DFT results

crystal, system, theory, remark, surface-normal component of the infrared intensity per cell [km/mol]
alpha-cristobalite SiO₂ (101) surface carrying 4.9 × 10¹⁴ single silanols/cm², "band of the O-C stretch of CH3 bonded to O (mixed with the Si-O stretch of O bonded to C and Si; 3 modes per cell) at the reacting site after the step O-H* + Si(nPr)(OMe)3 → O-Si(OMe)3* + C3H8, computational cell 1.6 nm² in area", r2SCAN+rVV10, not checked against measurements; the product may have lower forms, 210
otherwise H-covered Si(111), "band of the umbrella of SiH3 bonded to Si (one mode per cell) at the reacting site after the step Si2H6(g) → Si2H5* + H* (at two neighbouring top atoms (bare Si and bare Si)), 1.2 nm² cell", PBEsol, not checked against measurements; the product may have lower forms, 35